DFT results

## the reaction CH3NH2* → CH3* + NH2* on Al-terminated θ-CuAl2(001)
r²SCAN+rVV10//rev-vdW-DF2 results
remark: not checked against measurements
reaction energy for separately adsorbed reactants and products: -1.18 eV

## loss of one I atom from adsorbed SiIOH to the surface, forming SiOH* and I*, on Si-terminated Mo₃Si(110)
rev-vdW-DF2 results
remark: not checked against measurements
reaction energy for separately adsorbed reactants and products: -0.10 eV

## ZnCl_ads + H_ads → Zn_ads + HCl_ads on the (110) surface of tungsten
rev-vdW-DF2 results
remark: this method puts whole depositions too far uphill
reaction energy for separately adsorbed reactants and products: 1.85 eV

## the reaction MoO2(CH3)Br* → MoO2Br* + CH3* on Mo(111)
RPBE//rev-vdW-DF2 results
remark: this method puts whole depositions too far uphill
reaction energy for separately adsorbed reactants and products: -0.42 eV

## clean Si(001)-2×1, strained by +3.0% in its plane, with its top layer of P, reaction 2 P (top layer) → P2(g) + a dimer vacancy (desorption of a group V dimer) at the two atoms of one dimer (bare P and bare P), lateral cell area of 2.51 nm²
HSE06-D3(BJ)//r²SCAN+rVV10 results
remark: not checked against measurements; for the first to leave a perfect terrace
energy of reaction to the separated products: 5.33 eV

## surface reaction CHCHCCHCHC_ads → CCHCHC_ads + C₂H₂_ads over Co(0001)
rev-vdW-DF2 results
remark: not checked against measurements
reaction energy for separately adsorbed reactants and products: -0.23 eV

## Al(C₂H₅)Cl₂* dissociation to Al(C₂H₅)Cl* + Cl* on the IrAl(110) surface exposing both Al and Ir
rev-vdW-DF2 results
remark: this method puts whole depositions too far uphill
reaction energy for separately adsorbed reactants and products: 0.06 eV

## reaction cyclo[CCCHCHCH]* → CCHCHCHC* on Sc/Si-terminated ScSi(010) (axes c < a < b)
RPBE//rev-vdW-DF2 results
remark: not checked against measurements
reaction energy for separately adsorbed reactants and products: 0.57 eV

## surface reaction SiCl₂CH₃_ads → CH₃_ads + SiCl₂_ads over Ir(111)
r²SCAN+rVV10//rev-vdW-DF2 results
remark: not checked against measurements
reaction energy for separately adsorbed reactants and products: -0.23 eV

## amorphous sp²-bonded BN, reaction B-N + NH3 → B-NH2 + H-N of one molecule with one B-N bond, at one 1.46 Å bond picked as typical, with the attacked B bonded to 3 N, and the leaving N to 3 B at angles of 106° and 128° to the bond
PBE0-D3(BJ) on r²SCAN+rVV10 geometries results
remark: the same calculation in r2SCAN+rVV10 missed its lab check on reaction energies; the glass is a bond-switching model; other bonds change too
energy change on reaction, starting from the free gas and the gas-free glass (negative when favoured): 0.05 eV

## the reaction Ru(CH3C(O)CHC(CH2)O)* → Ru* + CH3C(O)CHC(CH2)O* on Ru(10-11)
RPBE//rev-vdW-DF2 results
remark: this method puts whole depositions too far uphill
reaction energy for separately adsorbed reactants and products: -0.18 eV

## amorphous Si3N4 with 4.3 NH2 and 4.3 NH per nm², reaction WCl5 → WCl5* (in which the surface's Si-N bond parts), 1.16 nm² cell
HSE06-D3(BJ)//r²SCAN+rVV10 results
remark: not checked against measurements; its edge-sharing tetrahedra may be unusually reactive; one patch of a glass that a learned potential made; the slab has a lower form
reaction energy before product desorption, relative to the separated reactants: -1.89 eV

## SiHCl₃(ads) → SiCl₃(ads) + H(ads) on the Ni(111) surface
optB88-vdW//rev-vdW-DF2 results
remark: not checked against measurements
reaction energy for separately adsorbed reactants and products: -1.29 eV

## reaction Hacac* → acac* + H* on Si-terminated MnP-type RhSi(011) (axes b < a < c), Hacac: acetylacetone (enol), acac: acetylacetonate
RPBE//rev-vdW-DF2 results
remark: not checked against measurements
reaction energy for separately adsorbed reactants and products: -0.15 eV

## CH₂OH* dissociation to HCHO* + H* on the TiN(100) surface exposing both N and Ti
RPBE//rev-vdW-DF2 results
remark: not checked against measurements
reaction energy for separately adsorbed reactants and products: 0.06 eV

## reaction Al(CH3)2(Cp)* → Al(CH3)(Cp)* + CH3* on Al/Sc-terminated Al3Sc(111)
r²SCAN+rVV10//rev-vdW-DF2 results
remark: this method puts whole depositions too far uphill
reaction energy for separately adsorbed reactants and products: -0.09 eV

## the reaction CH3F* → CH3* + F* on Al/Co-terminated CoAl(110)
RPBE//rev-vdW-DF2 results
remark: not checked against measurements
reaction energy for separately adsorbed reactants and products: -1.14 eV

## clean NiSi(010) (Pnma setting, b the shortest axis), reaction H2 → H* + H*, slab cell with a surface area of 1.13 nm²
optB88-vdW//r²SCAN+rVV10 results
remark: not checked against measurements; the slab has a lower form
reaction energy before product desorption, relative to the separated reactants: 0.10 eV

## reaction MoCl* → Mo* + Cl* on Mo/Si-terminated tetragonal MoSi2(110)
r²SCAN+rVV10//rev-vdW-DF2 results
remark: this method puts whole depositions too far uphill
reaction energy for separately adsorbed reactants and products: 0.81 eV

## otherwise clean Si(001)-2×1, with one C atom just under the site, reaction GeH3* → GeH2* + H* (decomposition of an adsorbed fragment; the group's H moves to a surface Si atom that is three or more bonds from its site, and its Ge atom bonds to a surface Si atom that is two bonds from its site) at the two atoms of one dimer (Si-GeH3 and Si-H), 2.36 nm² cell
HSE06-D3(BJ)//r²SCAN+rVV10 results
remark: not checked against measurements; other bonds change too
reaction energy ΔE: -1.59 eV

## loss of one H atom from adsorbed AlH₃F to the surface, forming AlH₂F* and H*, on Al-terminated Al₃Ta(110)
r²SCAN+rVV10//rev-vdW-DF2 results
remark: this method puts whole depositions too far uphill
reaction energy for separately adsorbed reactants and products: 0.10 eV

## (1̄11) facet of monoclinic HfO₂ bearing 2.3 terminal and 6.9 bridging chlorine atoms per square nanometer, reaction Cl* + MoOCl4 → MoOCl5* (bound by one of its O in the place of that Cl), slab cell with a surface area of 1.31 nm²
r²SCAN+rVV10 results
remark: not checked against measurements; includes the strain of a crowded layer
reaction energy before product desorption, relative to the separated reactants: -0.03 eV

## surface reaction SiH₄* + F* → SiH₃* + HF* on the Si-terminated (111) surface of C54 TiSi₂
optB88-vdW//rev-vdW-DF2 results
remark: not checked against measurements; a pose with a barely broken bond is lower
reaction energy for separately adsorbed reactants and products: 0.89 eV

## Si(100)-(2×1) surface with every surface dimer terminated by one H per atom, etch step F2(g) → F (on a further Si and a further Si) + F (on the site's own Si), with the surface's Si-Si parted (the first reaction of F2 near the Si-Si back bond of (*Si)2SiF2; once the site has reacted with 1 HF), A = 1.18 nm² per surface cell
rev-vdW-DF2//r²SCAN+rVV10 results
remark: not checked against measurements
E(product) − E(separated reactants): -5.62 eV

## dissociation of adsorbed CH₃CCCCH₃ into adsorbed CH₃CC and CH₃C on the Al-terminated RuAl(100) surface
rev-vdW-DF2 results
remark: not checked against measurements
reaction energy for separately adsorbed reactants and products: 1.13 eV

## amorphous SiO₂ with 4.1 OH per 100 Å² of surface, reaction Mo(cht)(CO)3 → Mo(cht)(CO)2* + CO (Mo(cht)(CO)3 = tricarbonyl(cycloheptatriene)molybdenum) at a full inhibitor layer of (dimethylamino)trimethylsilane (bound by SiMe3(NMe2) + H* → SiC3H9* + C2H7N; 2.8 per nm²), slab cell with a surface area of 1.45 nm²
r²SCAN+rVV10 results
remark: not checked against measurements; a spectator ligand has slipped on or left its metal; one patch of a glass that a learned potential made; the slab has a lower form
reaction energy before product desorption, relative to the separated reactants: 2.18 eV

## H transfer from H₂O₂* to Me-amd* to form HMe-amd* and OOH* on Rh(111), HMe-amd: N,N'-dimethylacetamidine, Me-amd: N,N'-dimethylacetamidinate
optB88-vdW//rev-vdW-DF2 results
remark: not checked against measurements; a bond is so stretched that an adsorbate may be little more than its pieces
reaction energy for separately adsorbed reactants and products: -0.17 eV

## amorphous Y2Si2O7, reaction Si-O + H2O → Si-OH + H-O of one molecule with one Si-O bond, at one 1.62 Å bond picked for a low transition state, with the attacked Si bonded to 4 O, and the leaving O to 1 Si and 2 Y at angles of 94° and 126° to the bond
r²SCAN+rVV10 results
remark: this method missed its lab check on reaction energies; a learned potential made the glass; other bonds change too; the search is unsure in glasses with a metal; the attacked bond doesn't fully break
energy change on reaction, starting from the free gas and the gas-free glass (negative when favoured): 0.12 eV

## the reaction H2* + F* → HF* + H* on Al/Rh-terminated RhAl(110)
rev-vdW-DF2 results
remark: not checked against measurements
reaction energy for separately adsorbed reactants and products: 0.61 eV

## bare Cu(111), reaction Hf(OiPr)4 → Hf(OiPr)3* + OiPr* (Hf(OiPr)4 = tetraisopropoxohafnium) at a full inhibitor layer of acetylacetone (enol) (bound by Hacac → C5H7O2* + ½ H2; 2.7 per nm²), less one molecule per cell,, 1.48 nm² cell
optB88-vdW//r²SCAN+rVV10 results
remark: not checked against measurements; a product has no bond to the surface, and might desorb; the inhibitors move aside, over an unknown barrier
reaction energy before product desorption, relative to the separated reactants: -1.90 eV

## organosilicate glass (SiCOH) with CH2 as a quarter of its bridges (modelled as Si32C16O48H32), reaction Si-C + HF → Si-F + H-C of one molecule with one Si-C bond, at one 1.87 Å bond picked for a low product, with the attacked Si bonded to 2 O and 2 C, and the leaving C to 2 H and 2 Si at angles of 107°, 111° and 116° to the bond
r²SCAN+rVV10 results
remark: this method missed its lab check on reaction energies; the glass is a bond-switching model
energy change on reaction, starting from the free gas and the gas-free glass (negative when favoured): -1.72 eV

## reaction Ta((CH3)3CN)(N(CH3)2)(NH)* → Ta((CH3)3CN)(N(CH3)2)N* + H* on N-terminated ε-TaN(10-11)
rev-vdW-DF2 results
remark: this method puts whole depositions too far uphill
reaction energy for separately adsorbed reactants and products: -0.56 eV